Calculated properties

DFT (r2SCAN) gives Ta substituting for Cu at the (211) twin boundary in θ-CuAl2 (solute swapped for a Cu atom 0.9 Å from the plane of the boundary, one per 0.74 nm² of boundary area) (remark: not checked against measurements; a lower, rearranged form isn't counted) an E_seg vs. substitutional solute in bulk CuAl2 (E_seg < 0: segregation favored) of -0.79 eV.